{"formula": "Co2Ni8Ge", "sg": "C2/m", "xc": "DFT (r2SCAN)", "D_calc [g/cm³]": 9.25, "formation energy with respect to competing phases [meV atom⁻¹]": 38, "E_coh [eV per atom]": 4.65, "electronic density of states at the Fermi level N(E_F) [per eV per atom]": 0.93}
{"formula": "CaTmAu2", "sg": "Fm-3m", "xc": "DFT (r2SCAN)", "volume per atom [Å^3/atom]": 22.3}
{"formula": "TlAsO4", "sg": "Cmcm", "xc": "hybrid DFT (HSE06)", "theoretical VBM–CBM gap [eV]": 2.06}
{"formula": "ScVGa4", "sg": "I-4m2", "xc": "DFT (r2SCAN)", "volume per atom [Å^3/atom]": 16.1}
{"formula": "KTlGa2S4", "sg": "C2/c", "xc": "hybrid DFT (HSE06)", "theoretical direct gap E_g^dir [eV]": 3.45, "theoretical band gap with SOC [eV]": 3.25}
{"formula": "NaNi2InTe2", "sg": "P63/mmc", "xc": "DFT (r2SCAN)", "D_calc [g/cm³]": 6.54, "formation energy with respect to competing phases [meV atom⁻¹]": 99, "E_coh [eV per atom]": 3.29, "electronic density of states at the Fermi level N(E_F) [per eV per atom]": 0.63}
{"formula": "Sc2Cr2GeO11", "sg": "R-3", "xc": "r2SCAN+rVV10", "magnetic moment per atom [μB per atom]": 0.00}
{"formula": "B2 TiRu", "case": "(111) surface", "xc": "DFT (r2SCAN)", "surface energy γ [J/m^2]": 3.10}
{"formula": "SnGe4", "sg": "I41/a", "xc": "hybrid DFT (HSE06)", "theoretical VBM–CBM gap [eV]": 0.30}
{"formula": "AlTi4Ge2AsO16", "sg": "Pmma", "case": "(001) surface, against: water", "xc": "r2SCAN+rVV10", "IE (semilocal DFT) [eV]": 7.92, "E_vac − E_CBM (semilocal DFT) [eV]": 6.28}
{"formula": "PbS3", "sg": "P21/m", "xc": "r2SCAN+rVV10", "volume per atom [Å^3/atom]": 25.4}
{"formula": "TaGa2Al", "sg": "I4/mmm", "case": "(112) surface", "xc": "DFT (r2SCAN)", "adsorption energy of intact CH4 (r²SCAN) [eV]": -0.11}
{"formula": "AcRhSi3", "sg": "C2/m", "xc": "DFT (r2SCAN)", "formation energy [eV per atom]": -0.75}
{"formula": "La3CSb", "sg": "Cmmm", "case": "(130) surface", "xc": "DFT (r2SCAN)", "surface energy γ [J/m^2]": 0.66}
{"formula": "Na8SiO6", "sg": "P63cm", "case": "(11-20) surface", "xc": "DFT (r2SCAN)", "surface energy γ [J/m^2]": 0.69}
{"formula": "CsK3Mg4F12", "sg": "Cmcm", "xc": "r2SCAN+rVV10", "volume per atom [Å^3/atom]": 13.3}
{"formula": "cubic Ca3N2", "xc": "DFT (r2SCAN)", "volume per atom [Å^3/atom]": 18.5}
{"formula": "CmSi62P", "sg": "R3m", "xc": "DFT (r2SCAN)", "D_calc [g/cm³]": 2.56, "formation energy with respect to competing phases [meV atom⁻¹]": 78, "E_coh [eV per atom]": 4.61}
{"formula": "Si3C5", "sg": "P-43m", "xc": "hybrid DFT (HSE06)", "theoretical VBM–CBM gap [eV]": 2.30}
{"formula": "Ca6CoVN6", "sg": "R3", "xc": "DFT (r2SCAN)", "formation energy [eV per atom]": -1.07}
{"formula": "Ag2HfI6", "sg": "Fdd2", "xc": "r2SCAN+rVV10", "formation energy [eV per atom]": -0.66}
{"formula": "Co2TaAl", "sg": "P4/mmm", "xc": "DFT (r2SCAN)", "square root of the Fermi-surface average of v_F² [10⁵ m/s]": 4.72, "ω_p,a [eV]": 3.63, "plasma frequency along the b axis [eV]": 3.63, "plasma frequency along the c axis [eV]": 4.32}
{"formula": "Ti2MnCo3", "sg": "R-3m", "case": "(01-15) surface", "xc": "DFT (r2SCAN)", "surface energy γ [J/m^2]": 2.38}
{"formula": "Ta8CuAu3", "sg": "Pmmm", "xc": "DFT (r2SCAN)", "D_calc [g/cm³]": 16.94, "E_coh [eV per atom]": 6.57, "electronic density of states at the Fermi level N(E_F) [per eV per atom]": 0.562}
{"formula": "CdIn2SnN4", "sg": "Pmn21", "xc": "hybrid DFT (HSE06)", "theoretical direct gap E_g^dir [eV]": 0.77, "theoretical band gap with SOC [eV]": 0.77}
{"formula": "NaAgCO3", "sg": "Ibca", "xc": "DFT (r2SCAN)", "magnetic moment per atom [μB per atom]": 0.00}
{"formula": "Mg3RhW4O16", "sg": "P-1", "xc": "r2SCAN+U", "bulk modulus B_0 [GPa]": 144}
{"formula": "La2Pt2SiAs", "sg": "Imm2", "case": "neutral missing La atom, under lanthanum-rich conditions", "xc": "DFT (r2SCAN)", "formation energy E_f [eV]": 4.39}
{"formula": "CsRb3V4F12", "sg": "P63/mmc", "xc": "hybrid DFT (HSE06)", "theoretical VBM–CBM gap [eV]": 3.61}
{"formula": "NaLiAl2Te4", "sg": "I-4", "xc": "r2SCAN+rVV10", "volume per atom [Å^3/atom]": 31.8}
{"formula": "Gd2GaAlO6", "sg": "P21/c", "xc": "hybrid DFT (HSE06)", "theoretical direct gap E_g^dir [eV]": 6.82, "D_calc [g/cm³]": 7.80, "formation energy with respect to competing phases [meV atom⁻¹]": 24}
{"formula": "KBa2O(AsO4)", "sg": "I4/mcm", "case": "(101) surface", "xc": "DFT (r2SCAN)", "surface energy γ [J/m^2]": 0.60}